Calculated properties

With GFN1-xTB (tight binding), we obtain for Pb₅SnSe₆ (P2/m) ((010) biaxial strain, ε = +0.8%) a strain energy per atom of 1.791 meV/atom and a direction-averaged in-plane stress σip (positive for tension) of 1.398 GPa.

With PET-OMAD-S (machine-learned potential), we obtain for MoCoSi (Amm2) (ε_[001] = +0.5%, uniaxial) a strain energy per atom of 0.366 meV/atom and a tension-positive uniaxial stress of 1.853 GPa.

With r2SCAN+D3(BJ), we obtain for LaCuOSe (P4/nmm) (under biaxial strain of -2.4% in the (001) plane, other dimensions fixed) a strain energy per atom of 16.18 meV/atom and a direction-averaged in-plane stress σip (positive for tension) of -6.200 GPa.

With PET-OMAD-S (machine-learned potential), we obtain for TaNb₂B₂ (P4/mbm) ((001) biaxial strain, ε = +1.5%) a strain energy per atom of 7.760 meV/atom and a direction-averaged in-plane stress σip (positive for tension) of 6.553 GPa.